{"formula": "Na4AsBr", "sg": "#139", "case": "(001) in-plane biaxial strain of -3%", "xc": "DFT (LDA)", "lowest optical-branch frequency at the BZ center (negative for an imaginary mode) [cm-1]": -31.44}